1. reconstructed bare monoclinic HfO2(001) with 0.9 nm⁻² of O sites then each taken by 2 F, recoil ejection of HfF from the surface, one trajectory at a recoil energy of 23.85 eV, collective outward-normal kick to HfF including bridging ligands, 6 Hf-O and 1 F-Hf surface bonds, Hf 1.42 Å below the highest atom, 1.06 nm² cell, 0 K: r²SCAN molecular dynamics potential energy gained by the system at time 100.01 fs 14.22 eV, potential energy gained by the system at time 122.41 fs 14.39 eV, potential energy gained by the system at time 149.62 fs 15.33 eV, potential energy gained by the system at time 179.3 fs 15.16 eV, potential energy gained by the system at time 211.15 fs 15.70 eV, potential energy gained by the system at time 259.93 fs 18.00 eV
2. initially bare TiN(100), after 11.2 exchanges per nm² of N for 2 O, one impact of a neutral 25 eV Ar atom, incidence angle 0° from the normal, closest approach of the incident line 1.72 Å to O 0.4 Å up and 1.61 Å to O 0.2 Å up from the top, substrate temperature 0 K, depths taken below the uppermost host atom, with negative values above it: r²SCAN molecular dynamics (remark: one trajectory, not a mean) potential energy gained by the system at time 1.2 fs -0.03 eV, potential energy gained by the system at time 7.1 fs 0.02 eV, potential energy gained by the system at time 13 fs 0.62 eV, potential energy gained by the system at time 19 fs 2.98 eV, potential energy gained by the system at time 26.6 fs 10.47 eV, potential energy gained by the system at time 29.4 fs 13.29 eV
3. (110) surface of molybdenum, initially bare, with 1.2 hydrogen atoms added per square nanometer, recoil ejection of MoH from the surface, single trajectory, E_recoil = 7.852 eV, whole-group kick of MoH (shared ligands counted) outward along the surface normal, 10 Mo-Mo + 2 H-Mo anchoring bonds, Mo depth 1.11 Å below the highest atom, 0.84 nm² cell at 0 K: r²SCAN molecular dynamics potential energy gained by the system at time 143.29 fs 6.83 eV, potential energy gained by the system at time 186.95 fs 7.01 eV, potential energy gained by the system at time 236.82 fs 7.29 eV
4. (110)-oriented Si slab with each top Si atom singly terminated by H, one impact of a neutral 25 eV Ar atom, θ = 0°, impact point 0.1 Å from the uppermost Si atom, impact parameter 0.91 Å to an H at +1.2 Å and 0.10 Å to an Si at 0 Å relative to the top, Ts = 0 K, depth positive below the highest host atom, negative above: r²SCAN molecular dynamics (remark: one trajectory, not a mean) potential energy gained by the system at time 1.2 fs -0.01 eV, potential energy gained by the system at time 7.1 fs 0.14 eV, potential energy gained by the system at time 13.1 fs 1.05 eV, potential energy gained by the system at time 19.7 fs 3.32 eV, potential energy gained by the system at time 26.9 fs 11.42 eV, potential energy gained by the system at time 28.4 fs 12.69 eV
5. (100) surface of copper, initially bare, with 7.9 chlorine atoms added per square nanometer, recoil ejection of Cl from the surface, PKA: outermost Cl with 4 Cl–Cu bonds to the surface, E_PKA = 3.582 eV, direction: outward normal, cell: 1.01 nm², temperature: 0 K, one trajectory: r²SCAN molecular dynamics potential energy gained by the system at time 13.54 fs 0.57 eV, potential energy gained by the system at time 25.32 fs 1.25 eV, potential energy gained by the system at time 42.02 fs 1.92 eV, potential energy gained by the system at time 62.39 fs 2.39 eV, potential energy gained by the system at time 82.54 fs 2.66 eV, potential energy gained by the system at time 109.22 fs 2.79 eV
6. initially bare Al(111), then modified (added Br: 4.8 per nm²), recoil ejection of Br from the surface, kick along the outward normal to the Br atom, which has 1 Br-Al bond to the surface and is outermost, 0.83 nm² cell at 0 K, one trajectory after a recoil of 3.912 eV: r²SCAN molecular dynamics potential energy gained by the system at time 194 fs 2.29 eV, potential energy gained by the system at time 271.92 fs 2.34 eV
7. W(110) + 0.5 ML O (3-fold hollow, 2×1), recoil ejection of W from the surface, outward kick perpendicular to the surface on the W atom (10 W-W plus 2 W-O surface bonds, 1.14 Å below the top atom), 1.13 nm² supercell at 0 K, one trajectory after 14.23 eV recoil: r²SCAN molecular dynamics potential energy gained by the system at time 14.84 fs 1.73 eV, potential energy gained by the system at time 27.92 fs 3.28 eV, potential energy gained by the system at time 44.95 fs 5.20 eV, potential energy gained by the system at time 62.92 fs 5.87 eV, potential energy gained by the system at time 80.92 fs 7.74 eV, potential energy gained by the system at time 104.92 fs 10.05 eV
8. clean (100) surface of MgO, one impact of a neutral 50 eV Ar atom, incident along the normal, aimed at a point 0.1 Å from the highest Mg atom, on a line that passes 0.10 Å from Mg at the top and 0.09 Å from O 2.1 Å below the top, slab at 0 K, depths below the host's highest atom, negative above it: r²SCAN molecular dynamics (remark: one trajectory, not a mean) potential energy gained by the system at time 28 fs 22.29 eV, potential energy gained by the system at time 69.4 fs 28.30 eV, potential energy gained by the system at time 112.9 fs 18.61 eV, potential energy gained by the system at time 148.3 fs 15.98 eV, potential energy gained by the system at time 165.2 fs 18.92 eV, potential energy gained by the system at time 200.7 fs 17.55 eV